DFT results

At the r2SCAN level, SrGe<sub>4</sub>O<sub>9</sub> in P321, no. 150 shows a density ρ of 4.85 g/cm3, a ΔE vs. competing phases of -3 meV atom⁻¹ and a cohesive energy E<sub>c</sub> of 5.10 eV atom⁻¹.